When the vapor-phase conversion of IrCl3 and SiCl3 into IrCl2 and SiCl4 by an abstraction mechanism is calculated with ωB97M-V//ωB97X-D3(BJ) (remark: this method missed its lab check on transition metals' reaction enthalpies; strong spin-orbit coupling is left out), the reaction enthalpy at 298 K is -241.4 kJ/mol, the Gibbs energy of reaction at 100 °C and 1 bar is -224.6 kJ/mol, the Gibbs energy of reaction at 200 °C and 1 bar is -220.0 kJ/mol, the Gibbs energy of reaction at 300 °C and 1 bar is -215.4 kJ/mol and the Gibbs energy of reaction at 400 °C and 1 bar is -210.8 kJ/mol. We ran binary-encounter-Bethe (BEB) theory on G0W0 levels//ωB97X-D3(BJ) on gaseous Si(allyl)Cl3 (name: (allyl)trichlorosilane) (remark: not checked against measurements) and found that its electron-impact ionization rate coefficient (Maxwellian electrons, kT = 2 eV) is 3.6e-16 m³/s, its electron-impact ionization rate coefficient (Maxwellian electrons, kT = 3 eV) is 3.4e-15 m³/s, its electron-impact ionization rate coefficient (Maxwellian electrons, kT = 5 eV) is 2.5e-14 m³/s and its electron-impact ionization rate coefficient (Maxwellian electrons, kT = 10 eV) is 1.4e-13 m³/s. We ran r²SCAN+rVV10 on the reaction Al(CF3COO)2* + F* + CF3COOH(g) → Al(CF3COO)3* + HF(g) at a top Al atom (originally bonded to 3 F and 3 O) on fluorinated (0001)-oriented alpha-phase Al2O3, fluorine areal density 10.2×10¹⁴ cm⁻² (in a rebuilt form of the surface, 1.37 nm² cell) (remark: not checked against measurements; a state may be metastable; the surface has many rebuilt forms, and lower ones may exist) and found that its reaction energy of the ligand's uptake is 0.12 eV. We ran HSE06-D3(BJ)//r²SCAN+rVV10 on the etch reaction HfF4(s) + DME(g) → HfF4(DME)(g) (DME = 1,2-dimethoxyethane) of HfF4(s) (space group C2/c) (remark: only r2SCAN+rVV10 has a lab check's verdict) and found that its overall reaction energy per atom removed is 1.13 eV. When an O atom (neighbours Ga at 1.88 Å (which has 4 O), Ga at 2.04 Å (5 O), In at 2.22 Å (6 O), In at 2.49 Å (5 O)) in a-InGaZnO4 model prepared by cooling at 270 K/ps (defect-free, quenched sample 5, rearranged to a lower form, 1 eV broadening, energy scale calibrated to ZnO's measured peak) is calculated with LAK with a full core hole on r²SCAN geometries (remark: not checked against measurements; a learned potential made the glass), the peak cross-section of the O K-edge absorption (1st of 2 peaks) is 1.13 Mb and the peak cross-section of the O K-edge absorption (2nd of 2 peaks) is 0.75 Mb. We ran HSE06-D3(BJ)//r²SCAN+rVV10 on the etch step (*Ge)GeF3 + HF(g) + NH3(g) → *GeH + GeF4(g) + NH3(g) (HF breaking the last Ge-Ge back bond, with NH3 as the proton's relay; once the site has reacted with 2 HF) on Ge(111) with a monolayer of H (one on each outermost Ge atom) (1.25 nm² cell) (remark: not checked against measurements; may include the relief of strain in an etched pit) and found that its reaction energy (from the separated reactants to the separated products) is 0.24 eV, its reaction energy (from the separated reactants to the adsorbed products, before desorption) is -0.24 eV and its desorption energy of both gaseous products is 0.48 eV. When a surface O atom (bonded to 5 La; 3.3 Å below the adsorbate-free surface's top heavy atom) beside reacted XeF2 (split into Xe (with no bond to the surface) and 2 × F (on La)) on hexagonal La2O3(0001) hydroxylated to 10.0 OH groups/nm² (coverage 0.83 per nm²) is calculated with PBEsol ΔSCF on r²SCAN+rVV10 geometries (remark: its lab check passed, but had no case like this; one of several forms of this termination; the surface is metastable, as it has a lower form; the substrate's O line converged slowly; other products may be lower; a little less sure, as it converged slowly), the core-level O 1s binding-energy shift (relative to the substrate's own line) is -0.27 eV. We ran r²SCAN + T-matrix and Boltzmann transport on Zr on the B site in c-boron nitride (neutral, 1 unpaired electron, 1e20 defects/cm³) (remark: this method missed its lab check; leaves out scattering by the defect's spin or reorientation; the force constants are rough) and found that its lattice thermal conductivity at 200 K is 285 W/(m K), its lattice thermal conductivity at 400 K is 234 W/(m K) and its lattice thermal conductivity at 600 K is 211 W/(m K). We ran CCSD(T)//ωB97X-D3(BJ) on Pt(CH2CHCH2)2 + AlH3 → PtH(CH2CHCH2) + AlH2(CH2CHCH2) (gas-phase ligand exchange) (remark: not checked against measurements) and found that its reaction enthalpy at 298 K is 95.8 kJ/mol. We ran PBE0-D3(BJ) on r²SCAN+rVV10 geometries on the reaction B-N + CH3OH → B-OCH3 + H-N of one molecule with one B-N bond in amorphous SiBCN with 8% H (modelled as Si28B24N54C8H10) (at one 1.43 Å bond picked as typical, with the attacked B bonded to 2 N and 1 C, and the leaving N to 2 B and 1 Si at angles of 107° and 120° to the bond) (remark: the glass is a bond-switching model; this glass's gap and easiest reactions may be those of defects; the attacked bond doesn't fully break) and found that its calculated gap of the cell at Γ (in the product) is 3.83 eV. We ran DD-PBE0 on HSE06 geometries on B on Si's site next to interstitial H in HfSiO4 (space group I41/amd) (charge -1, spin 1/2, about C1 symmetry, nucleus: O with 1 B at 1.44 Å and 2 Hf at 2.12 to 2.26 Å, 1.44 Å from the atom with the most spin) (remark: this charge is never the stable one) and found that its isotropic ¹⁷O hyperfine coupling a is -39.7 MHz, its axial ¹⁷O hyperfine coupling b (A∥ = a + 2b) is -6.39 MHz, its quadrupole coupling eQVzz/h of ¹⁷O is -4.22 MHz and its net spin on the atom (in its Voronoi cell) is 0.044 electrons. We ran HISS on a-In-Ga-Zn-O (In:Ga:Zn = 3:1:1) containing an O_i defect (remark: a learned potential made the glass; not checked against measurements; it may sooner change its charge at most sites; a lower hop is often missed) and found that its standard deviation over sites of the lowest single-hop barrier (charge -2, the spare oxide ion moves on) is 0.44 eV and its standard deviation over sites of the lowest single-hop barrier (charge 0, the O-O bond passes to another pair of O) is 0.28 eV. We ran RPBE//rev-vdW-DF2 on cleavage of Si3H8* into SiH3SiHSiH3* and H* on CoSi(100) with Co/Si termination and 1.9 preadsorbed Cp per nm² (1.56 nm² cell) (remark: an adsorbate has partly split; an adsorbed state may be short-lived; it may split as it lands) and found that its activation barrier from the adsorbed reactant is 0.22 eV. When a pair made of Si on the Hf site and Sc on the Hf site in ordered Hf0.5Zr0.5O2 (space group Pc, no. 7) (polar orthorhombic phase, Hf and Zr in alternate (001) planes, charge 0, spin 1/2, about C1 symmetry, nucleus: Hf with 7 O at 2.10 to 2.23 Å, 3.63 Å from the atom with the most spin) is calculated with DD-PBE0 on HSE06 geometries (remark: a lower, rearranged state exists; the isotropic part lacks core polarization), the isotropic ¹⁷⁷Hf hyperfine coupling a is -7.51 MHz and the axial ¹⁷⁷Hf hyperfine coupling b (A∥ = a + 2b) is 0.26 MHz. We ran BEEF-vdW on rev-vdW-DF2 geometries on an ordered monolayer of the aminosilane C14H16F17NSi (O-H* + R-SiMe2(NMe2) → O-SiMe2R* + HNMe2, R = 1H,1H,2H,2H-perfluorodecyl) on hydroxylated monoclinic ZrO2(-111) at a bridging-OH density of 4.5 nm⁻² (2.25 molecules per nm², 1 per cell) (remark: this kind of calculation missed its lab check; such changes were mostly too negative) and found that its change in work function on coating (the step in the vacuum level, with no band bending) is 0.37 eV. We ran r²SCAN+rVV10 on a restructured, hydroxylated tetragonal-phase SrTiO3(001) slab, SrO-terminated, with OH bridging pairs of Sr and lattice OH, with 5.0 HCl per square nanometre adsorbed (1.21 nm² cell) (remark: a rebuilt layer, which a real surface needn't reach) and found that its mean Bader charge before the modification (surface Sr bonded to 1 Cl of the added atoms) is 1.63 e, its mean Bader charge after the modification (surface Sr bonded to 1 Cl of the added atoms) is 1.62 e, its mean length of the intact back bonds to O before the modification (surface Sr bonded to 1 Cl of the added atoms) is 2.610 Å and its mean length of the intact back bonds to O after the modification (surface Sr bonded to 1 Cl of the added atoms) is 2.649 Å. When gaseous ZnEt2(PMe3) (name: diethyl(trimethylphosphine)zinc) is calculated with G0W0@ωB97X-D3(BJ)//ωB97X-D3(BJ) (remark: not checked against measurements), the binding energy of occupied level 14 (counted from the highest, with levels of like energy grouped) is 15.2 eV, the binding energy of occupied level 15 (counted from the highest, with levels of like energy grouped) is 15.2 eV, the binding energy of occupied level 16 (counted from the highest, with levels of like energy grouped) is 15.3 eV, the binding energy of occupied level 17 (counted from the highest, with levels of like energy grouped) is 15.3 eV, the binding energy of occupied level 18 (counted from the highest, with levels of like energy grouped) is 15.8 eV and the binding energy of occupied level 19 (counted from the highest, with levels of like energy grouped) is 18.2 eV. We ran r²SCAN with HSE06 band edges on a C interstitial defect in cubic ordered ZnSe0.25S0.75 (space group P-43m, no. 215) (an ordered alloy, in the growth that favours it most, with chemical potentials relative to the elements of 0 eV for C) (remark: a lower state may be missing; not checked against measurements) and found that its formation energy with Fermi level at valence band top (charge +2) is 3.46 eV, its formation energy with Fermi level at valence band top (charge +1) is 3.85 eV, its formation energy with Fermi level at valence band top (charge 0) is 5.00 eV, its formation energy with Fermi level at valence band top (charge -1) is 7.31 eV, its formation energy with Fermi level at valence band top (charge -2) is 10.54 eV and its formation energy with Fermi level in mid gap is 5.00 eV. We ran HSE06 on r²SCAN geometries on an O atom (bonded to 4 In at 2.07 to 2.25 Å) in indium zinc oxide (amorphous, 2 In per 1 Zn) (defect-free, quenched sample 4) (remark: such values missed their lab check; a learned potential made the glass) and found that its quadrupole coupling C_Q of ¹⁷O is 0.50 MHz. When (Sc, P) co-doped monoclinic HfO2 (P21/c) with 6.25% Sc and 6.25% P on the cation sites (stress-free, one quasi-random Hf28Sc2P2O64 cell) is calculated with r²SCAN+rVV10 (remark: not checked against measurements), the shortest edge of the pseudocubic cell is 5.132 Å, the middle edge of the pseudocubic cell is 5.134 Å and the longest edge of the pseudocubic cell is 5.329 Å. When He bound to the N vacancy in orthorhombic molybdenum mononitride (MoN) (space group Pnma, no. 62) (He next to 4 Mo and 3 N) is calculated with r2SCAN, the vibrational energy ħω of He in the fixed host (lowest of three modes) is 54 meV, the vibrational energy ħω of He in the fixed host (middle of three modes) is 71 meV and the vibrational energy ħω of He in the fixed host (highest of three modes) is 87 meV. When Sn on Mo's site in amorphous Mo2C (mean over sites) is calculated with r2SCAN (remark: a learned potential made the glass), the Bader charge of Sn is 0.07 e, the Bader volume of Sn is 17.4 Å³, the magnetic moment of Sn is 0 μB and the distance from Sn to its nearest atom is 2.52 Å. When the vapor-phase protolysis WO2Cl2 + CH3CH(CH3)OH -> WO2(CH3CH(CH3)O)Cl + HCl is calculated with PW6B95-D3(BJ)//ωB97X-D3(BJ) (remark: the same calculation in ωB97M-V missed its lab check on transition metals' reaction enthalpies), the reaction enthalpy at 298 K is -9.3 kJ/mol. We ran r²SCAN on HSE06 geometries on Al on Sn's site next to Al on Sn's site in rutile SnO2 (space group P42/mnm) (charge 0, spin 1, about C1 symmetry, nucleus: Sn with 6 O at 2.06 to 2.10 Å, 3.54 Å from the atom with the most spin) and found that its net spin on the atom (in its Voronoi cell) is -0.001 electrons.